First-principles data

Within DFT (PBEsol), Rb2SnTeO6 in R3, no. 146 (at the lattice parameters of K2SnTeO6) (remark: without LO-TO splitting) is found to have a top zone-centre optical mode of 672 cm⁻¹. SnGeSb2Te5 in R3m, no. 160 was studied in rVV10 (remark: without LO-TO splitting), where its top zone-centre optical mode equals 163 cm⁻¹. Within rigid-ion Morse (force field), Ca3ZnO4 in I4/mmm, no. 139 (remark: without LO-TO splitting) is found to have a top zone-centre optical mode of 599 cm⁻¹. Within DFT (PBEsol), Ga2B4As3N3 in P3m1, no. 156 (remark: without LO-TO splitting) is found to have a top zone-centre optical mode of 1015 cm⁻¹. AuAgIn3Sn in Pmm2, no. 25 (at a pressure of 1.5 GPa) was studied in HSE06 hybrid DFT (remark: without LO-TO splitting), where its top zone-centre optical mode equals 153 cm⁻¹. Within DFT (PBEsol), GaAl3N4 in R3m, no. 160 (at a pressure of 8 GPa) (remark: without LO-TO splitting) is found to have a top zone-centre optical mode of 851 cm⁻¹. Within PET-MAD-S 1.6 (machine-learned potential), VZn3Cu2 in P4/mmm (remark: without LO-TO splitting) is found to have a top zone-centre optical mode of 254 cm⁻¹. Within PET-OMat-S (machine-learned potential), LaAlTe2 in Pm, no. 6 (uniaxial strain ∥ [001]: -3.6%) (remark: without LO-TO splitting) is found to have a top zone-centre optical mode of 281 cm⁻¹.